Computed values

At the optB88-vdW//rev-vdW-DF2 level, the reaction CHOH* → HCO* + H* on Mo(321) (remark: the same calculation in rev-vdW-DF2 missed its lab check) shows an activation energy (E$_{a}$) relative to the adsorbed reactant state of 0.47 eV.
According to DFT (r2SCAN), an O atom (bonded to 3 Zn; 3.16 Å from the defect) at interstitial H (charge -1; as H on metal; nearest metals Zn at 1.6 Å, Zn at 1.7 Å, Zn at 2.4 Å, Zn at 2.8 Å and Ga at 3.5 Å) in amorphous Ga-Zn-O with Ga:Zn = 2:1 (remark: such values missed their lab check; a learned potential made the glass; usually not the lowest form at this charge; includes a lasting rearrangement of the glass) has a ¹⁷O NMR quadrupolar coupling parameter C_Q of 4.60 MHz and an asymmetry parameter of the nuclear quadrupole interaction of 0.23.
According to PBEsol on r2SCAN geometries, 1/2[1$\bar{1}$0](111) slip in zinc(II) sulfide (ZnS) in F$\bar{4}$3m (shuffle-set slip, ε$_{zz}$ = −3% (z along the slip-plane normal), with the work term for the corresponding constant stress) (remark: not checked against measurements) has a γ$_{us}$ (normal and lateral relaxation) of 752 mJ/m².
According to DFT (r2SCAN), the coincidence interface of Si-terminated CoSi2(111) with β-Si3N4(0001) (commensurate 4:1 interface supercell, rotated 0°, Si$_{3}$N$_{4}$ strained -1.2%/-1.2%) (remark: this method missed its lab check; an idealized interface) has a work of adhesion of 3.08 J/m2.
At the DD-RSH-CAM level, a Cr interstitial defect (Cr$_{i}$) in rhombohedral barium titanium oxide (remark: a lower state may be missing; less sure for a partly filled d or f shell; an unsure finite-size correction; this method missed its lab check) shows an ε(6+/3+) − E$_{v}$ of 0.79 eV and an E$_{c}$ − ε(6+/3+) of 4.51 eV.
At the r2SCAN + Boltzmann transport level, fcc Cu(100) with 3.9 Cl atoms per nm², deposited at random and annealed (mean of 2 samples, 102 Å² surface cell) (remark: this method missed its lab check; the samples are probably one ordered structure) shows a 1 − p, with p the Fuchs specularity parameter (0 for specular reflection) of 0.538 and a thickness-normalised excess resistivity Δρ·d for one surface of a thick film of 6.14 μΩ cm nm.
According to r2SCAN on r2SCAN+rVV10 geometries, one N2 molecule in AlN glass (lowest-energy site in one cell, centered 2.27 Å from the nearest atom of the pristine glass, shortest contact N–Al 2.11 Å) (remark: not checked against measurements; a learned potential made the glass; for the intact gas, which may also react with the glass; the gas is partly an ion, which semilocal DFT favours) has a solution energy (relative to the free gas, negative if bound) of 3.35 eV.
According to ωB97M-V//ωB97X-D3(BJ), dissociative electron capture by gaseous RuBr(CO)$_{4}$ to form the RuBr(CO)$_{3}$⁻ anion and neutral CO (remark: not checked against measurements) has a 0 K thermochemical threshold energy of -1.67 eV.
According to LAK + defect scattering theory, Ni replacing Ti (Ni$_{Ti}$) in titanium trialuminide (Al$_{3}$Ti) in I4/mmm (TiAl3 prototype, Pearson symbol tI8) (remark: not checked against measurements) has a Tr(Δρ$_{0}$)/(3c) (c → 0) of 43.3 μΩ cm per at.%.
According to RPBE//r2SCAN+rVV10, the etch step COF2(g) → COF (on 1 Hf and 1 O) + F (on 1 Hf) (COF2 breaking its C-F bond) on bare ($\bar{1}$11) surface of monoclinic HfO$_{2}$ (periodic surface cell, 1.31 nm² in area) (remark: not checked against measurements) has a reactant adsorption energy before reaction (negative means binding) of 0.03 eV and a reaction energy from the separated reactants to the product of -1.79 eV.
According to PBE0-D3(BJ)/SMD//B3LYP-D4 with no outer waters and a literature proton hydration energy, the aqueous half-reaction [Ce(H2O)9]⁴⁺ + e⁻ ⇌ [Ce(H2O)8]³⁺ + H2O (remark: the same calculation in ωB97M-V/SMD missed its lab check; the method's mean absolute error on like measurements is 0.38 V) has a standard redox potential (vs. SHE) of 2.85 V.
According to B2GP-PLYP-D3(BJ)//ωB97X-D3(BJ), the gas-phase dissociative ionization e⁻ + ZnMe(hmds) → ZnMe + hmds⁺ (rearranged) + 2 e⁻ (hmds: bis(trimethylsilyl)amido) (remark: not checked against measurements) has a 0 K thermochemical threshold energy of 9.71 eV.
According to optB88-vdW//rev-vdW-DF2, the step c-[CH(SiH$_{3}$)CHCHCHCH](ad) → c-[CH(SiH$_{2}$)CHCHCHCH](ad) + H(ad) on the Si-terminated (011) facet of IrSi (b < a < c) (remark: not checked against measurements) has a reaction energy relative to isolated adsorbed species, without coadsorbate interactions of -1.19 eV.
According to RPBE + Boltzmann transport with electron-phonon scattering, InAgLi$_{2}$ in F$\bar{4}$3m (remark: the same calculation in r2SCAN missed its lab check) has a resistivity due to electron-phonon scattering at 295 K of 9.73 micro-ohm cm and an electron mean free path at 295 K, ρλ/ρ$_{ph}$ of 10.6 nm.
According to LAK on r2SCAN geometries, a Ga atom (with a share of the trapped electrons; neighbours O at 1.86, 1.90 and 1.96 Å; nearest metal In at 2.72 Å; 3.88 Å from the defect) at interstitial H (charge -1; as a hydroxyl; nearest metals Zn at 2.4 Å, In at 2.5 Å, In at 2.5 Å, In at 2.6 Å and In at 2.9 Å) in amorphous In-Ga-Zn oxide (In:Ga:Zn = 2:3:1) (remark: such values missed their lab check; a learned potential made the glass; metals trap two of the electrons, and in HSE06 such forms are almost never as stable as charge +1; includes a lasting rearrangement of the glass) has a ⁷¹Ga quadrupole coupling C_Q (eQV_zz/h) of -17.6 MHz and an asymmetry parameter of the nuclear quadrupole interaction of 0.73.
According to transition-state theory on rev-vdW-DF2//r2SCAN+rVV10, the reaction Ru(tmm)(CO)3 → C7H5O3Ru* + H* (by C-H scission; Ru(tmm)(CO)3 = tricarbonyl(trimethylenemethane)ruthenium) at a full inhibitor layer of thiophene (bound by thiophene → C4H4S*; 2.5 per nm²) on bare ruthenium(0001) (at a gas pressure of 10 Pa, in a 1.57 nm² simulation cell) (remark: not checked against measurements; assumes that the H is carried off; with estimated vibrations) has a common logarithm of the net per-site reaction rate in s⁻¹ at 150 °C, competition from other reactions ignored of -6.4, a common logarithm of the net per-site reaction rate in s⁻¹ at 250 °C, competition from other reactions ignored of -5.4 and a common logarithm of the net per-site reaction rate in s⁻¹ at 350 °C, competition from other reactions ignored of -4.7.